First-principles data

| Formula | Symmetry | Case | Theory | Average transverse strain [%] |
|---|---|---|---|---|
| La1 Rh2 Zn3 | P6/mmm | uniaxially strained by +1% along [1$\bar{1}$00] | r²SCAN | -0.347 |
| Rb1 Sc1 Te2 | R$\bar{3}$m | uniaxially strained by +1% along [1$\bar{1}$00] | r²SCAN | -0.257 |
| β-Si$_{3}$N$_{4}$ | - | uniaxially strained by -2% along [0001] | r²SCAN | 0.353 |
| 1T-TaSe$_{2}$ | P$\bar{3}$m1 | uniaxially strained by -1% along [1$\bar{1}$00] | r2SCAN+D3(BJ) | 0.199 |
| Pd1 Pt2 Sb2 | R$\bar{3}$m | uniaxially strained by -2% along [1$\bar{1}$00] | r²SCAN | 0.845 |
| AuSiAs | R3m | -1.5% uniaxial strain along [11-20] | r²SCAN | 0.210 |
| CaMg2Sb2 | P-3m1 | +1.5% uniaxial strain along [11-20] | r²SCAN | -0.365 |
| C2 Si1 Ti1 | P$\bar{4}$m2 | uniaxially strained by +1% along [001] | r²SCAN | -0.313 |
| Ag1 Al1 Se4 Si1 | I$\bar{4}$ | uniaxially strained by -2% along [001] | r²SCAN | 0.875 |
| C2 Cs1 Cu1 | P4$_{2}$/mmc | uniaxially strained by +1.5% along [110] | r²SCAN | -0.733 |
| AlSCl | P3m1 | +1.5% uniaxial strain along [1-100] | HSE06+D3 | -0.341 |